Calculated properties

Zn2Ga2O5 (No. 63) | r²SCAN | mass density: 5.55 g/cm^3 | E_compound − E_competing phases: 97 meV atom⁻¹ | cohesive energy of the solid: 4.37 eV per atom
SrCu2Sn2Bi4 (No. 1) | r²SCAN | mass density: 7.92 g/cm^3 | E_compound − E_competing phases: 41 meV atom⁻¹ | cohesive energy of the solid: 3.00 eV per atom | density of states at the Fermi energy: 0.19 per eV per atom